Calculated properties

otherwise H-covered Si(001)-2×1, band of the symmetric Si-H stretch of SiH3 bonded to Si (one mode per cell) at the reacting site after the step Si2H6(g) → Si2H5* + H* (at the two atoms of one dimer (bare Si and bare Si)), 2.4 nm² cell
functional: rev-vdW-DF2
remark: not checked against measurements; the product may have lower forms
out-of-plane IR intensity per cell: 0.3 km/mol

SiO2(101) (α-cristobalite, 4.9 NH2/nm²), band of the antisymmetric N-H stretch of weakly hydrogen-bonded NH2 bonded to Si (3 modes per cell) at the reacting site before the step N-H* + Hf(NEtMe)4 → N-Hf(NEtMe)3* + HNEtMe, cell covering 1.6 square nanometres
functional: PBEsol
remark: not checked against measurements; one of several forms of this termination
out-of-plane IR intensity per cell: 22 km/mol